First-principles data

gaseous TaEtCl2, name: dichloro(ethyl)tantalum; r2SCAN-D4//ωB97X-D3(BJ) (remark: the singlet is spin-contaminated, so the true gap may differ much; a ground state's spin is unsure); electronic energy of the singlet relative to the triplet: 0.03 eV
gaseous WF4(NH2)⁻, triplet, anion of: amidotetrafluorotungsten; PBE0-D3(BJ)//ωB97X-D3(BJ) (remark: the singlet is spin-contaminated, so the true gap is probably about twice this); electronic energy of the singlet relative to the triplet: 0.28 eV
gaseous Zr(NEtMe)⁺, triplet, rearranged, cation of: (ethylmethylamido)zirconium; PBE0-D3(BJ)//ωB97X-D3(BJ) (remark: the singlet is spin-contaminated, so the true gap is probably about twice this); electronic energy of the singlet relative to the triplet: 0.23 eV
gaseous ZrF⁻, triplet, anion of: zirconium monofluoride; PBE0-D3(BJ)//ωB97X-D3(BJ) (remark: the singlet is spin-contaminated, so the true gap is probably about twice this); electronic energy of the singlet relative to the triplet: 0.25 eV
gaseous NiOCl⁻, triplet, anion of: chlorooxonickel; B2GP-PLYP-D3(BJ)//ωB97X-D3(BJ) (remark: the singlet is spin-contaminated, so the true gap is probably about twice this); electronic energy of the singlet relative to the triplet: 0.46 eV
gaseous Nb(NtBu)F, name: (tert-butylimido)fluoroniobium; ωB97M-V//ωB97X-D3(BJ) (remark: the singlet is spin-contaminated, so the true gap is probably about twice this); electronic energy of the singlet relative to the triplet: 0.18 eV
gaseous NiCpF, name: (cyclopentadienyl)fluoronickel; PBE0-D3(BJ)//ωB97X-D3(BJ) (remark: the singlet is spin-contaminated, so the true gap is probably about twice this); electronic energy of the singlet relative to the triplet: 0.49 eV
gaseous Pd(OH)⁺, triplet, cation of: hydroxopalladium; ωB97M-V//ωB97X-D3(BJ) (remark: the singlet is spin-contaminated, so the true gap is probably about twice this); electronic energy of the singlet relative to the triplet: 0.21 eV
gaseous Ir(NH2)2⁺, triplet, cation of: diamidoiridium; ωB97M-V//ωB97X-D3(BJ) (remark: the singlet is spin-contaminated, so the true gap is probably about twice this; a ground state's spin is unsure); electronic energy of the singlet relative to the triplet: 0.06 eV
gaseous NbCl3, name: niobium trichloride; ωB97M-V//ωB97X-D3(BJ) (remark: the singlet is spin-contaminated, so the true gap may differ much); electronic energy of the singlet relative to the triplet: 0.17 eV
gaseous ZrCl(OMe), name: chloro(methoxo)zirconium; r2SCAN-D4//ωB97X-D3(BJ) (remark: the singlet is spin-contaminated, so the true gap may differ much; a ground state's spin is unsure); electronic energy of the singlet relative to the triplet: 0.12 eV
gaseous PtOBr2, name: dibromooxoplatinum; B2GP-PLYP-D3(BJ)//ωB97X-D3(BJ) (remark: the singlet is spin-contaminated, so the true gap may differ much; a ground state's spin is unsure); electronic energy of the singlet relative to the triplet: -0.18 eV